Calculated properties

We ran DFT-r2SCAN on Ge2S3Se in P3m1 (in the unit cell of Pt2S3Se) and found that its mean density of states in a window of roughly ±0.2 eV centred on E_F is 0.110 states/eV per atom.